Computed values

HSE06 (relaxed in HSE06) predicts that interstitial hydrogen in low-density amorphous InGaZnO4 (5.53 g/cm³) (168-atom model no. 4, EF = E_CBM, chemical potential from ½H2) (remark: a learned potential made the glass; not checked against measurements; corrected for the glass's own relaxation) has a formation energy at the most stable site in charge state +1 of -0.94 eV.